Compound	Symmetry	Case	Functional	Remark	Result
baddeleyite-type HfO2	-	complex formed by a tantalum atom occupying a hafnium lattice site and a tin atom occupying a hafnium lattice site, charge state +1	DFT (r2SCAN)	such values missed their lab check	initial-state O 1s ΔBE referenced to the defect-free host (1 atom, distance to defect center 3.1 Å, algebraic minimum over 2 nonequivalent sites at that distance) 0.31 eV; initial-state O 1s core-level binding energy shift relative to the pristine crystal for an atom 3.1 Å from the defect center (higher value of 2 inequivalent site types at that distance) 0.41 eV; initial-state ΔBE(O 1s) vs. defect-free crystal (single atom at r = 3.2 Å from defect center) 0.22 eV; initial-state ΔBE(O 1s) vs. defect-free crystal (single atom at r = 3.7 Å from defect center) 0.51 eV; initial-state ΔBE(O 1s) vs. defect-free crystal (single atom at r = 3.8 Å from defect center) 0.27 eV
cubic MgO	No. 225	complex formed by a magnesium vacancy and a scandium atom occupying a magnesium lattice site, charge state -1	DFT (r2SCAN)	such values missed their lab check	average change in oxygen 1s binding energy from its perfect-crystal value for 2 atoms 1.6 Å from the defect center (initial-state approximation) -0.46 eV; average change in oxygen 1s binding energy from its perfect-crystal value for 2 atoms 2.6 Å from the defect center (initial-state approximation) 0.19 eV; average change in oxygen 1s binding energy from its perfect-crystal value for 2 atoms 2.7 Å from the defect center (initial-state approximation) -1.16 eV; initial-state O 1s core-level binding energy shift relative to the pristine crystal, averaged over 2 atoms at 3.4 Å from the defect center (lower value of 2 inequivalent site types at that distance) -1.23 eV; O 1s BE(defective) − BE(pristine), initial state only, 2-atom mean for the higher-valued of 2 kinds of site at 3.4 Å from the defect centre 0.03 eV
monoclinic ZrO2	No. 14	complex formed by an oxygen vacancy and a tantalum atom occupying a zirconium lattice site, net charge -1, at the O lattice position having 4 Zr atoms 2.15 to 2.27 Å away	DFT (r2SCAN)	such values missed their lab check	initial-state O 1s ΔBE referenced to the defect-free host (1 atom, distance to defect center 3.2 Å, algebraic minimum over 2 nonequivalent sites at that distance) -0.17 eV; O 1s BE(defective) − BE(pristine), initial state only, 2-atom mean for the higher-valued of 2 kinds of site at 3.2 Å from the defect centre -0.08 eV; initial-state ΔBE(O 1s) vs. defect-free crystal (single atom at r = 3.4 Å from defect center) -0.24 eV; initial-state ΔBE(O 1s) vs. defect-free crystal (single atom at r = 3.8 Å from defect center) -0.13 eV; initial-state ΔBE(O 1s) vs. defect-free crystal (single atom at r = 4.3 Å from defect center) -0.34 eV
alpha-quartz GeO2	No. 152	oxygen–germanium divacancy, charge state -2	DFT (r2SCAN)	such values missed their lab check; an unsure alignment	initial-state O 1s ΔBE referenced to the defect-free host (1 atom, distance to defect center 4.8 Å, algebraic minimum over 2 nonequivalent sites at that distance) -3.28 eV; initial-state O 1s core-level binding energy shift relative to the pristine crystal for an atom 4.8 Å from the defect center (higher value of 2 inequivalent site types at that distance) -1.83 eV; initial-state ΔBE(O 1s) vs. defect-free crystal (single atom at r = 5.3 Å from defect center) -0.81 eV; initial-state ΔBE(Ge 2p) vs. defect-free crystal (single atom at r = 5.3 Å from defect center) -0.91 eV; initial-state ΔBE(Ge 2p) vs. defect-free crystal (single atom at r = 5.8 Å from defect center) -1.02 eV; initial-state ΔBE(O 1s) vs. defect-free crystal (single atom at r = 6.3 Å from defect center) -1.39 eV
HfZrO4	No. 7	complex formed by a tungsten atom occupying a hafnium lattice site and a scandium atom occupying a hafnium lattice site, ferroelectric orthorhombic phase with alternating (001) planes of Hf and Zr, q = +1	DFT (r2SCAN)	such values missed their lab check	initial-state ΔBE(O 1s) vs. defect-free crystal (single atom at r = 2.9 Å from defect center) 0.01 eV; initial-state ΔBE(O 1s) vs. defect-free crystal (single atom at r = 3.0 Å from defect center) 0.00 eV; initial-state ΔBE(O 1s) vs. defect-free crystal (single atom at r = 3.1 Å from defect center) 0.71 eV; initial-state ΔBE(O 1s) vs. defect-free crystal (single atom at r = 3.7 Å from defect center) 1.01 eV; initial-state ΔBE(O 1s) vs. defect-free crystal (single atom at r = 3.8 Å from defect center) -0.04 eV; initial-state O 1s ΔBE referenced to the defect-free host (1 atom, distance to defect center 3.9 Å, algebraic minimum over 2 nonequivalent sites at that distance) 0.09 eV
rutile (TiO2)	-	vanadium atom occupying a titanium lattice site, charge state +1	DFT (r2SCAN)	such values missed their lab check	initial-state O 1s ΔBE referenced to the defect-free host (1 atom, distance to defect center 1.8 Å, algebraic minimum over 2 nonequivalent sites at that distance) 0.50 eV; O 1s BE(defective) − BE(pristine), initial state only, 2-atom mean for the higher-valued of 2 kinds of site at 1.8 Å from the defect centre 0.58 eV; average change in oxygen 1s binding energy from its perfect-crystal value for 2 atoms 2.0 Å from the defect center (initial-state approximation) 0.07 eV; initial-state ΔBE(O 1s) vs. defect-free crystal (single atom at r = 2.1 Å from defect center) 0.02 eV; initial-state ΔBE(O 1s) vs. defect-free crystal (single atom at r = 3.3 Å from defect center) -0.05 eV; initial-state ΔBE(O 1s) vs. defect-free crystal (single atom at r = 3.4 Å from defect center) -0.03 eV
alpha-Al2O3	No. 167	complex formed by a chlorine atom occupying an oxygen lattice site and a carbon atom occupying an aluminum lattice site, charge state 0	DFT (r2SCAN)	such values missed their lab check	initial-state ΔBE(O 1s) vs. defect-free crystal (single atom at r = 1.7 Å from defect center) 1.66 eV; initial-state ΔBE(O 1s) vs. defect-free crystal (single atom at r = 1.8 Å from defect center) 1.91 eV; initial-state O 1s ΔBE referenced to the defect-free host (1 atom, distance to defect center 2.6 Å, algebraic minimum over 2 nonequivalent sites at that distance) -1.18 eV; initial-state O 1s core-level binding energy shift relative to the pristine crystal for an atom 2.6 Å from the defect center (higher value of 2 inequivalent site types at that distance) -1.10 eV; initial-state ΔBE(O 1s) vs. defect-free crystal (single atom at r = 2.8 Å from defect center) 0.19 eV; initial-state O 1s ΔBE referenced to the defect-free host (1 atom, distance to defect center 2.9 Å, algebraic minimum over 2 nonequivalent sites at that distance) -1.28 eV
monoclinic Ga2O3	-	complex formed by a zinc atom occupying a gallium lattice site and a germanium atom occupying a gallium lattice site, net charge 0, at the Ga lattice position having 4 O atoms 1.84 to 1.87 Å away	DFT (r2SCAN)	such values missed their lab check	initial-state ΔBE(O 1s) vs. defect-free crystal (single atom at r = 3.2 Å from defect center) 0.72 eV; initial-state ΔBE(O 1s) vs. defect-free crystal (single atom at r = 3.3 Å from defect center) -0.71 eV; initial-state ΔBE(O 1s) vs. defect-free crystal (single atom at r = 3.7 Å from defect center) 0.05 eV; initial-state ΔBE(O 1s) vs. defect-free crystal (single atom at r = 4.2 Å from defect center) -0.07 eV